Formula	Symmetry	System	Functional	Remark	Result
hafnium dioxide	Pca2₁, no. 29	Ti-for-Hf substitution, charge -2, spin 1, about C1 symmetry, nucleus: Hf with 7 O at 2.06 to 2.28 Å, 3.51 Å from the atom with the most spin	HSE06	hardly checked against measurements for such a metal; the electron may be partly the host's own; the isotropic part lacks core polarization	principal component of A(¹⁷⁷Hf) with the smallest absolute value 2.57 MHz; ¹⁷⁷Hf principal hyperfine coupling constant (middle by magnitude) 2.77 MHz; ¹⁷⁷Hf A-tensor eigenvalue of largest magnitude 3.06 MHz
surface-hydroxylated α-Al₂O₃(0001) with bridge-bonded OH at an areal density of 15.3 nm⁻²	-	band of the Mo-Cl stretch of Cl bonded to Mo (mixed with the skeletal bend at Mo bonded to three Cl and two O; the higher in wavenumber of 2 such; 2 modes per cell) at the reacting site after the step O-MoCl4* + H2O → O-MoCl3(OH)* + HCl (earlier: MoCl5 binds at O-H and loses Cl as HCl), 1.4 nm² cell	r2SCAN+rVV10	such values missed their lab check in r2SCAN+rVV10; the product may have lower forms; less sure, as it couples to atoms that were held	intensity-weighted centroid of the harmonic frequencies 385 cm-1; harmonic band position after H → D exchange 381 cm-1
anatase TiO₂(001) hydroxylated to 4.7 terminal OH groups/nm²	-	adsorbed product of the step O-H* + Ti(C5Me5)(OMe)3 → O-Ti(C5Me5)(OMe)2* + MeOH, coverage 0.78 per nm²	r2SCAN on r2SCAN+rVV10 geometries	the real surface's full reconstruction is left out; the product may have lower forms	E_vac(with adsorbate) − E_vac(without adsorbate) -1.04 eV
H₂(ads) on (Co,Si)-terminated CoSi(100) with Cl preadsorbed at 8.5 nm⁻²	-	1.17 nm² cell	rev-vdW-DF2	the surface itself rearranges	smallest bond length between H of the adsorbate and Co of the surface 1.62 Å; r(H–H) within the adsorbate 0.85 Å
amorphous In-Zn-O with In:Zn = 2:1	-	In atom (bonded to 5 O; 2.87 Å from the defect) at interstitial H (charge +1; as a hydroxyl; nearest metals Zn at 2.4 Å, Zn at 2.6 Å, In at 2.7 Å, In at 2.9 Å and In at 2.9 Å)	LAK on r2SCAN geometries	such values missed their lab check, which had only other elements; a learned potential made the glass	¹¹⁵In NQCC (C_Q) -101 MHz
adsorbate-free Ni(111)	-	C atom (in C6H18N3Ti; bonded to 3 H and N; one of 6 alike) of the adsorbed product of the step Ti(NMe2)4 → Ti(NMe2)3* + NMe2*, coverage 1.20 per nm²	RPBE ΔSCF on r2SCAN+rVV10 geometries	not checked against measurements; the product may have lower forms; the hole is probably overscreened in this small cell; a charge-transfer final state, so the main line may lie higher	core-level C 1s binding-energy shift (relative to C bonded to 3 H and N in gaseous Ti(NMe2)4, a mean over 8 such atoms, after adding the adsorbate-free surface's work function) 0.14 eV
amorphous Ga-Zn-O with Ga:Zn = 2:1	-	O atom (bonded to 3 Ga; 3.00 Å from the defect) at interstitial H (charge -1; as a hydroxyl; nearest metals Ga at 2.4 Å, Ga at 2.6 Å, Ga at 2.8 Å, Ga at 2.9 Å and Ga at 3.1 Å)	r2SCAN	not checked against measurements; a learned potential made the glass; metals trap two of the electrons; without the cell's charged background, about 0.2 eV higher per unit of positive charge; with the core hole its sign may differ	initial-state O 1s core-level binding energy shift relative to the O average in the defect-free film 0.15 eV; initial-state O 1s core-level binding energy shift relative to the same atom in the defect-free structure 0.21 eV
hafnium zirconate	Pc, no. 7	Ga-for-Hf substitution complexed with a C-for-O substitution, an ordered alloy, in its lowest form at each charge	r2SCAN	not checked against measurements	lowest diagonal component of the elastic dipole tensor in its principal axes, for charge state -3 and a Fermi level at the valence band edge (positive if it swells the crystal) 4.6 eV; elastic dipole tensor, middle principal component, q = -3, EF at VBM, positive if the defect expands the lattice 16.1 eV; most positive principal value of the elastic dipole tensor for charge state -3, Fermi level pinned at the VBM (positive for an expansive defect) 20.9 eV
amorphous Ga-Zn-O with Ga:Zn = 1:5	-	Zn atom (bonded to 4 O; 2.71 Å from the defect) (the lower in coupling of 2 such) at an O vacancy (charge +2; the missing O was bonded to 1 Ga and 2 Zn; nearest metals Ga at 2.4 Å, Zn at 2.7 Å, Zn at 2.7 Å, Zn at 2.7 Å and Zn at 2.8 Å)	LAK on r2SCAN geometries	such values missed their lab check; a learned potential made the glass; the sign means little, as η is near 1	C_Q(⁶⁷Zn) 21.2 MHz
CuAu-I GaAlAs₂	-	Mn-for-Al substitution, an ordered alloy	DD-RSH-CAM	may be too deep; less sure for a partly filled d or f shell; this method missed its lab check	(0/−) charge transition level above the VBM 0.35 eV; (0/−) charge transition level below the CBM 1.66 eV
one Kr atom on free-standing graphene with a 16-atom hole (four rings, fused as in pyrene) whose 10 rim atoms are replaced by O	-	-	RPBE-D3(0) on r2SCAN+rVV10 geometries	r2SCAN+rVV10 missed its lab check on the few such cases measured	Ead at the equilibrium physisorption distance (negative means bound) -0.115 eV
reaction Ir(C2H4)2(acac)* → Ir(C2H4)2* + acac* on Ir(211) precovered with 7.7 O per nm²	-	1.82 nm² cell, acac: acetylacetonate	harmonic transition-state theory on optB88-vdW//rev-vdW-DF2	the same calculation in rev-vdW-DF2 missed its lab check on clean surfaces' barriers; the barrier may be too high, as the path starts above the reactants' lowest state; only an estimate, as no saddle converged; may be too fast, as any rise to the separated fragments isn't counted	log10 k_fwd (s⁻¹) at 200 °C -6.5; log10 k_fwd (s⁻¹) at 300 °C -3.1; log10 k_fwd (s⁻¹) at 400 °C -0.8; log10 of the reactive sticking coefficient at 300 °C, neglecting site blocking by the layer -1.5
adsorbate-free Mo(110)	-	gain peak (mostly the umbrella of CH3 bonded to C) in the infrared difference spectrum (after less before, reacting groups only, field normal to the surface, 20 cm-1 line width) of the step SiH3(NiPr2) → SiH3* + NiPr2*, 1.1 nm² cell	r2SCAN+rVV10	not checked against measurements; the product may have lower forms	per-cell gain in infrared absorption intensity, given as that of one equally tall line 4.1 km/mol
gas-phase ion-pair formation e⁻ + Zr(OMe)4(OMe2) → Zr(OMe)4⁻ + Me2O⁺ + e⁻	-	-	PBE0-D3(BJ)//ωB97X-D3(BJ)	not checked against measurements	thermochemical reaction threshold ΔE(0 K) 10.45 eV
CH₃NCCH₂ on Al-terminated Ni₂Al₃(10-11)	-	-	detailed balance with unit sticking on optB88-vdW//rev-vdW-DF2	the same calculation in rev-vdW-DF2 missed its lab check on binding energies	log10 of the thermal desorption rate constant k_des in s⁻¹ at 200 °C -15.3; log10 of the thermal desorption rate constant k_des in s⁻¹ at 300 °C -9.3; log10 of the thermal desorption rate constant k_des in s⁻¹ at 400 °C -5.2
initially bare (001) surface of monoclinic WO₃ with sulfur replacing 3.7 oxygen atoms per square nanometer	-	1.08 nm² cell	r2SCAN+rVV10	-	shift of the vacuum level from the unmodified surface, relative to the potential deep in the slab -0.77 eV
amorphous Si₂N₂O surface with 1.7 NH₂/nm², 3.4 OH/nm² and 3.4 NH/nm²	-	etch step (*N)(*O)2Si(OH) + H2O(g) → (*O)2Si(OH)2 + *NH (H2O breaking the Si-N back bond, with a neighbouring group of the surface as the proton's relay), at the Si that starts bonded to O at 1.62, O at 1.63, O at 1.63 and N at 1.71 Å, whose 1.71 Å bond breaks, 1.18 nm² cell	rev-vdW-DF2//r2SCAN+rVV10	not checked against measurements; one patch of a glass that a learned potential made; one site of one small amorphous model; the surface is metastable, as it has a lower form	E_ads of the reactant (negative if bound) -0.95 eV
dizinc stannate	P4₁22, no. 91	Si interstitial	r2SCAN	the guest may have taken a host atom's site	shortest Si–O bond length, q = +4 1.79 Å
dissociation of adsorbed SiCl₂F₂ into SiCl₂F* and F* on the Ru/Si-terminated (110) surface of CsCl-type RuSi at a F precoverage of 12.3 nm⁻²	-	0.97 nm² cell	harmonic transition-state theory on rev-vdW-DF2	this method missed its lab check on clean surfaces' barriers; the surface itself rearranges; the layer rearranges into a lower form than its reference; the layer has a lower arrangement that the search missed; counts from the reactant's rearranged layer; may include a further rebuilding of the surface; only an estimate, as no saddle converged	log10 k_fwd (s⁻¹) at 200 °C -13.1; log10 k_fwd (s⁻¹) at 300 °C -8.9; log10 k_fwd (s⁻¹) at 400 °C -6.0
Co(cyclo[C(CHCH3)CHCHCHCH])(EtCp) adsorbed on Co/Si-terminated CoSi2(110)	-	-	r2SCAN+rVV10//rev-vdW-DF2	the same calculation in rev-vdW-DF2 missed its lab check	formation energy, ΔE_form, using solid Co, CH₄ gas and H₂ gas as references 14.82 eV
an O vacancy near the interface of Al2SiO5 on GaN(0001)	-	4.0 Å into the amorphous Al2SiO5 from interface 1, the Ga face, (0001), of GaN against Al2SiO5, at a site bonded to 2 Al + 1 Si	HSE06	one site in one model; a nearby site is lower; a lower state of another sort isn't counted; includes a wider rearrangement of the stack; a lower structure may be missing; this method missed its lab check	(+2/0) charge transition level above the VBM of GaN 2.77 eV; trap level (+2/0) below EC of GaN 0.44 eV; (+2/0) charge transition level above the VBM of amorphous Al₂SiO₅ 3.62 eV; energy from the +2/0 transition level up to the amorphous Al₂SiO₅ CBM 2.10 eV
reaction HCOOH* → HCO* + OH* on Rh(211) precovered with 1.7 (MeCp) per nm²	-	1.78 nm² cell	r2SCAN+rVV10//rev-vdW-DF2	the same calculation in rev-vdW-DF2 missed its lab check on clean surfaces' barriers; the layer has a lower arrangement that the search missed; the slab's lower magnetic state isn't used; the clean surface's cell may differ in width	ΔETS relative to the clean surface (gas-phase reference for both) -0.07 eV
isolated Ru adatom on Au(111) under 3% biaxial compressive strain	-	-	transition-state theory on RPBE with r2SCAN+rVV10's prefactor	not checked against measurements	hop frequency per pathway in the easiest direction at 25 °C 2.2e+10 s⁻¹; hop frequency per pathway in the easiest direction at 100 °C 6e+10 s⁻¹
cubic BAs	F-43m	interstitial Sb, in the lowest form on its migration path	r2SCAN	not checked against measurements	lowest diagonal component of the elastic dipole tensor in its principal axes, for charge state +1 and a Fermi level at the valence band edge (positive if it swells the crystal) 25.3 eV; elastic dipole tensor, middle principal component, q = +1, EF at VBM, positive if the defect expands the lattice 30.5 eV; most positive principal value of the elastic dipole tensor for charge state +1, Fermi level pinned at the VBM (positive for an expansive defect) 49.7 eV